| crystal | symmetry | system | theory | remark | result |
|---|---|---|---|---|---|
| Cs2Ag2HfSe4 | C222 | Nb substituting for Hf, 1 in 4 | TM | - | net μ_spin per cell 1 μ_B; maximum local spin moment 0.653 μ_B |
| Nb2Se | - | sheet | HSE06 | - | theoretical HOMO-LUMO gap 0.000 eV |
| Hf12ZrAl3 | P4/mmm | neutral Al on the Hf site (Al_Hf) (site 2 of 5), calculated in a cell of 32 atoms | r2SCAN | - | average DOS within approximately ±0.4 eV of the Fermi level 0.924 states/eV per atom |
| YRuSi | P4/nmm | (100) surface, 18.7 Å film | optB86b-vdW | - | theoretical bandgap 0.00 eV |
| GaAl5As5Sb | Pm | neutral Al vacancy (V_Al) (site 5 of 5), calculated in a cell of 48 atoms | HSE06 | - | theoretical largest energy gap near the Fermi level 1.259 eV; theoretical HOMO-LUMO gap 0.000 eV |
| LaY5Sb6 | C2/m | (010) slab, film 19.6 angstroms in thickness | optPBE-vdW | - | average DOS within approximately ±0.2 eV of the Fermi level 0.242 states/eV per atom |
| rock-salt ZrN | Fm-3m | O on the N site (O_N), 1 in every 16 substituted | PBEsol | - | average DOS within approximately ±0.4 eV of the Fermi level 0.314 states/eV per atom |
| Ga4Al3P7 | I-4m2 | O substituting for P (site 3 of 4), 7.14% O | r2SCAN | doubtful: the cells may differ in a second way, such as a distortion that only some of them made, so their differences needn't come from the stated change | average distance from the dopant site to its 4 nearest neighbors 2.208 angstrom; change in cell volume per atom -2.450 % |
| Li2FeBr4 | Cmmm | Cr substituting for Fe, 1 in 4 | HSE06 | - | unit-cell edge length a 7.743 angstrom; lattice constant b 11.29 angstrom; unit-cell edge length c 3.789 angstrom; average distance from the dopant site to its 6 nearest neighbors 2.679 angstrom; change in cell volume per atom 0.344 % |
| Ti2Al | P63/mmc | (10-10) slab, film 7.8 angstroms in thickness | r2SCAN | - | work function Φ 3.98 eV |
| La2PtAl | R3m | (11-20) slab, film 13.6 angstroms in thickness | r2SCAN+rVV10 | - | average DOS within approximately ±0.2 eV of the Fermi level 0.818 states/eV per atom |
| FeRh2S4 | Fd-3m | - | optB88-vdW | - | theoretical bandgap 0.00 eV |
| ScRhGe | Pnma | (010) slab, film 6.2 angstroms in thickness | PBEsol+DMFT | - | max. long-lived d moment (PM state) 0.048 μ_B; largest equal-time local magnetic moment of any d shell 1.180 μ_B |
| Ca2Zn3In | Cm | (010) slab, film 6.8 angstroms in thickness | HSEsol | doubtful: it includes the strain energy of another functional's geometry | E_surf 0.98 J/m² |
| Nb3Fe7CoAl | P3m1 | neutral Fe vacancy (V_Fe) (next to 1 Co and 5 Fe), 36-atom supercell, referenced to the pure elements | r2SCAN | not the ground state | ΔE_f 2.27 eV |
| Ba3YNb2O9 | P-3m1 | neutral Nb interstitial, 30-atom cell | OFR2 | - | average DOS within approximately ±0.4 eV of the Fermi level 0.221 states/eV per atom |